{"compound": "AgCuCd4", "space_group": "C2/m", "method": "PBEsol", "electronic density of states near the Fermi level (within about 0.2 eV) [states/eV per atom]": 0.210}
{"compound": "FeMn", "space_group": "Pmma", "method": "r2SCAN", "electronic density of states near the Fermi level (within about 0.2 eV) [states/eV per atom]": 1.124, "mean carrier speed at the Fermi energy [10⁵ m/s]": 3.067}
{"compound": "AgPd2NiMg4", "space_group": "R-3m", "method": "r2SCAN", "electronic density of states near the Fermi level (within about 0.2 eV) [states/eV per atom]": 0.414}
{"compound": "PtFeB2", "space_group": "Amm2", "system": "at the lattice parameters of FeCoB2", "method": "r2SCAN+rVV10", "electronic density of states near the Fermi level (within about 0.2 eV) [states/eV per atom]": 0.245, "mean carrier speed at the Fermi energy [10⁵ m/s]": 5.270, "spin polarization around the Fermi energy [%]": 18.21, "highest spin moment of any atom [μB]": 1.182}